{"formula": "F-covered Rh(100) at a coverage of 7.0 F atoms/nm², starting from the clean surface", "case": "simulation cell with a 1.15 nm² cross-section parallel to the surface", "xc": "r2SCAN+rVV10", "remark": "from a provisional projection; its electronic state is in doubt", "mean ICOHP of the intact back bonds to Rh before the modification (surface Rh bonded to 1 F of the added atoms) [eV]": -1.33, "mean ICOHP of the intact back bonds to Rh after the modification (surface Rh bonded to 1 F of the added atoms) [eV]": -1.23}